Calculated properties

Within DFT (LDA), TiCo₅ (space group Cmmm, orthorhombic) (remark: doubtful: it includes the strain energy of another functional's geometry) is found to have a heat of formation of -0.16 eV per atom.

Within DFT-PBEsol, Hg₅Se₂Te₃ (space group R3m, rhombohedral) is found to have a heat of formation of -0.15 eV per atom.

Within DFT-PBEsol, RbAlBr₅Cl (space group P1, triclinic) is found to have a heat of formation of -1.25 eV per atom.

Within MACE-MPA-0 (machine-learned potential), RbYRuH₆ (space group F4̄3m, cubic) is found to have a heat of formation of -0.36 eV per atom.

ScRuRh2B (space group P4/mmm) was studied in MACE-MPA-0 (machine-learned potential), where its heat of formation equals -0.62 eV per atom.

Within DFT-HSE06, Ti₃W₂V (space group P4/mmm, tetragonal) (remark: not the ground state; doubtful: it relaxed to a cell whose proportions differ from the given one's by over 8%) is found to have a heat of formation of 0.16 eV per atom.

Within vdW-DF-C09, ZrTiCl₆ (space group Fm3̄m, cubic) (remark: not the ground state; doubtful: it includes the strain energy of another functional's geometry) is found to have a heat of formation of -1.81 eV per atom.

Within MACE-MPA-0 (machine-learned potential), PdCu₆Zn (space group P4/mmm, tetragonal) is found to have a heat of formation of -0.08 eV per atom.

MoVS3Se (space group P3m1) was studied in SCAN+rVV10, where its heat of formation equals -0.97 eV per atom.

Sr₂PdAl₂Ga (space group P6̄m2, hexagonal) was studied in rSCAN (remark: doubtful: it includes the strain energy of another functional's geometry), where its heat of formation equals -0.52 eV per atom.

Mg₃YCu₄ (space group P4/mmm, tetragonal) was studied in PET-OMAD-S (machine-learned potential), where its heat of formation equals -0.09 eV per atom.

Within mBEEF, Sn₂Bi₂STe₄ (space group R3m, rhombohedral) (remark: doubtful: it includes the strain energy of another functional's geometry) is found to have a heat of formation of -0.21 eV per atom.

Ca₂La₄Sn₂CN (space group I4/mmm, tetragonal) was studied in DFT-r2SCAN, where its heat of formation equals -0.89 eV per atom.

IrW₃O₈ (space group Immm, orthorhombic) was studied in DFT-PBEsol, where its heat of formation equals -1.67 eV per atom.

Nb2O5 (space group Pmmn) was studied in rVV10, where its heat of formation equals -2.84 eV per atom. Measurements on Nb2O5 (phase not stated) find a formation enthalpy of -1939 kJ/mol, or -2.871 eV/atom (298 K).

BaPdAgSnGe (space group Imm2) was studied in optB86b-vdW, where its heat of formation equals -0.53 eV per atom.

Gd₃RbTl₂S₆ (space group C2/m, monoclinic) was studied in DFT-PBEsol, where its heat of formation equals -1.64 eV per atom.

Li₂Ba₂ZrSe₄S (space group Cm, monoclinic) was studied in DFT (LDA) (remark: doubtful: it includes the strain energy of another functional's geometry), where its heat of formation equals -1.67 eV per atom.

Within PET-OMat-S (machine-learned potential), Rh4NiIrAl6 (space group I4/mmm) is found to have a heat of formation of -0.98 eV per atom.

La₃AuIn₂ (space group P4/mmm, tetragonal) was studied in DFT-r2SCAN, where its heat of formation equals -0.70 eV per atom.

Within SevenNet-l3i5 (machine-learned potential), RbZnI₃ (space group Cmc2₁, orthorhombic) is found to have a heat of formation of -1.10 eV per atom.

Within DFT-PBEsol, SnZn4Se5 (space group I-4m2) is found to have a heat of formation of -0.52 eV per atom.

Within TM, Sn₃As₂S₆ (space group P3̄, trigonal) is found to have a heat of formation of -0.33 eV per atom.

Within DFT (LDA), Ta₄NiAl (space group I422, tetragonal) is found to have a heat of formation of -0.16 eV per atom.

Within DFT (LDA), TlGaF₆ (space group R3̄, rhombohedral) is found to have a heat of formation of -2.39 eV per atom.

CsAlSi (space group P6̄m2, hexagonal) was studied in PET-MAD-S 1.6 (machine-learned potential), where its heat of formation equals -0.07 eV per atom.

LaTaN₂O (space group Ima2, orthorhombic) was studied in DFT-PBEsol, where its heat of formation equals -2.09 eV per atom.

Within DFT-HSE06, Sc4Ag4Al3In (space group Imm2) is found to have a heat of formation of -0.40 eV per atom.

LaCaAuAg (space group F4̄3m, cubic) was studied in DFT-HSE06, where its heat of formation equals -0.55 eV per atom.

Mg₂HgZnTe₃S (space group Cm, monoclinic) was studied in DFT-r2SCAN, where its heat of formation equals -0.80 eV per atom.

Within MS-PBEl, In₂AlN₂As (space group P3m1, trigonal) (remark: doubtful: it includes the strain energy of another functional's geometry) is found to have a heat of formation of -0.06 eV per atom.

Zr₄CN₂ (space group I4/mmm, tetragonal) was studied in rev-vdW-DF2, where its heat of formation equals -1.48 eV per atom.